Simulation summary

DFT-PBEsol run on Sc6HfZrO2 (Cm) finished: Debye characteristic temperature from elastic data = 394.3 K
WC run on Al2Co3Fe (P4/mmm), uniaxial [001] strain of -0.5% finished: total magnetic moment per atom = 0.85 Bohr magnetons per atom
DFT-PBEsol run on melilite-type MnSr2Ge2OS6, antiferromagnetic order between adjacent (100) planes finished: total magnetic moment per atom = 0.00 Bohr magnetons per atom
HSE06+D3 run on SiF4 (C2/c) (remark: doubtful) finished: hole effective mass (harmonic mean over directions) = 7.504 m_0
DFT-PBEsol run on SnNi2Co2Si (Pmc2_1) finished: volume per atom = 11.9 Å³/atom
DFT-r2SCAN run on PtPdV6 (Pm-3) finished: electronic density of states near the Fermi level (within about 0.2 eV) = 1.405 states/eV per atom
HSE06+BSE run on C4H5F3O3 (P-1), under an applied pressure of 1.5 GPa finished: ground-state direct-exciton binding energy = 4.023 eV, refractive index n at 589 nm with electron-hole interaction = 1.589
DFT-PBEsol run on Al7InAs7P (Cm), -1.5% (100) biaxial strain finished: hole effective mass (harmonic mean over directions) = 0.256 m_0, strain energy = 5.257 meV atom⁻¹, mean in-plane stress σ∥ (positive = tensile) = -2.427 GPa
DFT-PBEsol run on InScY2N (P4/mmm) finished: electronic density of states near the Fermi level (within about 0.2 eV) = 0.436 states/eV per atom, GH = 73.62 GPa, polycrystalline Young's modulus (Hill) = 177.2 GPa, elastic constant C11 = 207.4 GPa, elastic constant C12 = 35.99 GPa, elastic constant C13 = 54.54 GPa
vdW-DF-cx run on TaFeSr2O6 (P4/mmm), +3% (001) biaxial strain finished: electronic density of states near the Fermi level (within about 0.2 eV) = 0.311 states/eV per atom, spin polarization around the Fermi energy = -44.33 %, maximum local spin moment = 3.156 μ_B
r2SCAN+D3(BJ) run on C6H4BrNO2 (P1), under an applied pressure of 2 GPa finished: volume per atom = 10.3 Å³/atom
TPSS run on Al4Pt2Mg3 (C2/m) finished: electronic density of states near the Fermi level (within about 0.2 eV) = 0.298 states/eV per atom